Calculations on Na₄Sn₃S₈ (sodium tin sulfide) (C2/c) with DFT (r2SCAN) yield a density of 3.19 g cm⁻³, an energy above the lowest-energy combination of other phases of 28 meV per atom and a cohesive energy Ec of 3.41 eV/atom. In experiments on it, the density is 3.23 g/cm³ (monoclinic). With hybrid DFT (HSE06), we obtain for Ba₃Lu₂Hf₃O₁₂ (barium lutetium hafnium oxide) (P2₁/m) (spin-unpolarized) a theoretical minimum direct energy gap of 5.23 eV and a density of 8.48 g cm⁻³. Calculations on Bi2Ge7Te10 (R-3m) with r²SCAN+rVV10 yield a magnetic moment per atom of 0.0 μB per atom. Calculations on KCrBr3 (Pnma) with a calculation of effective masses (r²SCAN on HSE06's structure, without spin-orbit coupling) yield an abs(Ev↑ − Ev↓) of 1.57 eV. With r²SCAN+rVV10, we obtain for zinc-blende magnesium telluride a density of 3.78 g cm⁻³, an energy above the lowest-energy combination of other phases of -492 meV per atom and a cohesive energy Ec of 3.19 eV/atom. In experiments on MgTe (phase not stated), the density is 3.86 g/cm³ and the cohesive energy is 2.86 eV per atom (four-coordinate structure). Calculations on TbAg₂In intermetallic (Fm3̄m) with DFT (PBE) (remark: 4f moments left out) yield a magnetic moment per atom of 0.0 μB per atom. Calculations on CaLa₂ZrO₆ (calcium lanthanum zirconium oxide) (R3) with DFT (r2SCAN) yield a density of 5.59 g cm⁻³, an energy above the lowest-energy combination of other phases of 25 meV per atom and a cohesive energy Ec of 6.90 eV/atom. With DFT (r2SCAN), we obtain for VSbO₅ (C2/c) a magnetic moment per atom of 0.0 μB per atom.